{"formula": "amorphous InGaZnO4 with 6.9 OH per nm²", "case": "surface In atom (bonded to 4 O, and to O of the adsorbate; 0.7 Å below the adsorbate-free surface's top heavy atom) beside the adsorbed product of the step O-In(acac)2* + H2O → O-In(OH)(acac)* + Hacac (earlier: In(acac)3 binds at O-H and loses acac as Hacac), coverage 0.86 per nm²", "xc": "r2SCAN+rVV10", "remark": "one small patch, and a learned potential made the glass; the surface is metastable, as it has a lower form; the product may have lower forms", "shortest bond length In-O [Å]": 2.05, "longest bond length In-O [Å]": 2.21, "bond length In-O (to the adsorbate) [Å]": 2.18}
{"formula": "hydroxylated bixbyite In2O3(111), with 3.4 bridging OH per nm²", "case": "surface In atom (bonded to 5 O, and to S of the adsorbate; 1.4 Å below the adsorbate-free surface's top heavy atom; one of 2 alike) beside the adsorbed product of the step OH* + H2S → SH* + H2O, coverage 0.56 per nm²", "xc": "r2SCAN+rVV10", "remark": "the product may have lower forms", "shortest bond length In-O [Å]": 2.14, "longest bond length In-O [Å]": 2.30, "bond length In-S (to the adsorbate) [Å]": 2.73}